Crystal; Symmetry; Case; Theory; Remark; Result
scandium silicide (ScSi); Cmcm, no. 63; vacancy on the Sc sublattice (V_Sc); PBEsol + dilute-defect thermodynamics with r2SCAN vibrations; the same calculation in r2SCAN missed its lab check on diffusion in compounds; "log10 of the equilibrium concentration per lattice site at 400 °C (stoichiometric crystal) -16.3; log10 of the equilibrium concentration per lattice site at 400 °C (0.2 at.% excess Sc) -29.7; log10 of the equilibrium concentration per lattice site at 400 °C (0.2 at.% excess Si) -8.8"
intermetallic Al6Re; Cmcm, no. 63; vacancy on the Re sublattice (V_Re); r2SCAN + dilute-defect thermodynamics with r2SCAN vibrations; this method missed its lab check on diffusion in compounds; "log10 of the equilibrium concentration per lattice site at 400 °C (stoichiometric crystal) -11.0; log10 of the equilibrium concentration per lattice site at 400 °C (0.2 at.% excess Al) -3.9; log10 of the equilibrium concentration per lattice site at 400 °C (0.2 at.% excess Re) -19.3"